Calculated properties

We ran DD-RSH-CAM on interstitial Li in Ge4SeS3 (P-1) (an ordered alloy) and found that its d_min(Li–S), q = +1 is 2.32 Å.